Calculations on Sc₆GeTe₅ [C2/m] with HSE06 hybrid DFT yield a calculated energy band gap of 0.00 eV.

Calculations on Ga as a dilute alloying solute in CoGe₂ [Cmce] with r2SCAN meta-GGA yield a solution enthalpy ΔH_sol of gallium of -0.21 eV, an enthalpy of solution of Ga at saturation of -0.01 eV and a misfit volume of Ga of -0.3 Å3.